HSE06 predicts that a Si atom (bonded to 1 H at 1.46 Å and 3 C at 1.87 to 1.92 Å; bonded to the added H; 0.8 Å into the 4H-SiC from the interface at the Si face (0001) of 4H-SiC) at an O vacancy with added 2 H (charge 0; 1.0 Å into the amorphous SiO2 from the interface at the Si face (0001) of 4H-SiC) in a stack of 4H-SiC/SiO2 heterostructure formed on the polar faces (remark: one small model of the interface) has a ground-state IAO charge of Si of 0.91 e.
HSE06 gives a Si atom (bonded to 4 O at 1.58 to 1.69 Å; 3.2 Å from the defect's centre; 1.0 Å into the amorphous SiO2 from the interface) at an O vacancy with added Cl (charge +3; 0.5 Å into the amorphous SiO2 from the interface) in a stack of o-Hf0.5Zr0.5O2(100) on a-SiO2 (remark: one small model of the interface; the alloy is an ordered stand-in) a ground-state IAO charge of Si of 1.76 e.
HSE06 gives a Si atom (bonded to 1 O at 1.60 Å, 1 H at 1.71 Å, 1 Si at 2.30 Å and 1 Ge at 2.34 Å; bonded to the added H; 2.6 Å into the Si0.5Ge0.5 from the interface) at interstitial H (charge +1; 1.8 Å into the Si0.5Ge0.5 from the interface) in a stack of SiO2 on Si0.5Ge0.5(001) strained to Si (remark: one small model of the interface; the alloy is an ordered stand-in; includes a wider rearrangement of the stack) a ground-state IAO charge of Si of 0.80 e.
HSE06 predicts that a Si atom (bonded to 3 N at 1.70 to 1.75 Å; 0.0 Å from the defect's centre; 5.1 Å into the amorphous Si3N4 from the interface at the N face (000-1) of GaN) at a Si dangling bond (backed by three N) (charge 0; spin moment 1 μB; 5.1 Å into the amorphous Si3N4 from the interface at the N face (000-1) of GaN) in a stack of Si3N4/GaN (polar faces) (remark: one small model of the interface) has a ground-state IAO charge of Si of 1.09 e.
HSE06 predicts that a Si atom (bonded to 1 O at 1.68 Å, 2 Si at 2.39 to 2.48 Å and 1 Ge at 2.47 Å; 1.3 Å from the defect's centre; 0.3 Å into the Si0.5Ge0.5 from the Si0.5Ge0.5/SiO2 interface at the channel's upper face) at an O vacancy (charge 0; 0.1 Å into the amorphous SiO2 from the Si0.5Ge0.5/SiO2 interface at the channel's upper face) in a stack of HfO2/SiO2/strained-Si0.5Ge0.5(001) stack (Si in-plane lattice parameter) (remark: one small model of the interface; the alloy is an ordered stand-in) has a ground-state IAO charge of Si of 0.57 e.
HSE06 gives a Si atom (bonded to 3 Si at 2.32 to 2.36 Å and 1 Ge at 2.41 Å; 3.8 Å from the defect's centre; 7.7 Å into the Si0.75Ge0.25 from the interface) at a Ge vacancy (charge -2; 7.7 Å into the Si0.75Ge0.25 from the interface) in a stack of SiO2-capped Si0.75Ge0.25(001) pseudomorphically strained to silicon (remark: one small model of the interface; the alloy is an ordered stand-in) a ground-state IAO charge of Si of 0.00 e.
HSE06 gives a Si atom (bonded to 3 N at 1.64 to 1.85 Å and 1 O at 1.66 Å; 0.0 Å from the defect's centre; 3.6 Å into the amorphous Si2N2O from the interface) at a Si dangling bond (backed by two N and one O) (charge +1; 3.6 Å into the amorphous Si2N2O from the interface) in a stack of Si2N2O on Si(001) (remark: one small model of the interface) a ground-state IAO charge of Si of 1.61 e.
HSE06 gives a Si atom (bonded to 2 O at 1.64 to 1.67 Å and 2 Si at 2.34 to 2.39 Å; bonded to the added O; 0.4 Å into the Si0.75Ge0.25 from the Si0.75Ge0.25/SiO2 interface at the channel's upper face) at an O vacancy with added H and OH (charge 0; 0.2 Å into the amorphous SiO2 from the Si0.75Ge0.25/SiO2 interface at the channel's upper face) in a stack of HfO2/SiO2/strained-Si0.75Ge0.25(001) stack (Si in-plane lattice parameter) (remark: one small model of the interface; the alloy is an ordered stand-in) a ground-state IAO charge of Si of 1.05 e.